- MoP in P-6m2, Cl trapped at a vacancy of P, Cl next to 6 Mo and 2 P: r²SCAN shortest chlorine-molybdenum distance 2.50 Å, shortest chlorine-phosphorus distance 3.16 Å, off-centre distance of chlorine from the closest ideal phosphorus site (vacated) 0.00 Å